With DFT (PBEsol), we obtain for wakefieldite (YVO4) a formation energy of -3.13 eV atom⁻¹.